compound  space group  system  functional  remark  mean lattice thermal conductivity in r2SCAN+U at 300 K [W/(m K)]  lattice thermal conductivity in its worst direction at 300 K by the Boltzmann equation in r2SCAN+U [W/(m K)]  ratio of the best direction's lattice thermal conductivity to the worst's at 300 K by the Boltzmann equation in r2SCAN+U
CuTiO3  P1  temperature: 300  Boltzmann equation in r2SCAN+U  without scattering by spins  3.95  3.62  1.26
Ag2Zn2Fe(PO4)3  C2/c  temperature: 300  Boltzmann equation in r2SCAN+U  without scattering by spins  1.23  0.85  1.72